Calculated properties

| crystal | symmetry | functional | result |
|---|---|---|---|
| Mo3Ta2Li2Si2N10(0001) surface | R3m | DFT (PBEsol) | work function Φ 5.8 eV |
| TcCuO4 | I-4 | hybrid DFT (HSE06) | calculated band-gap energy 1.9 eV |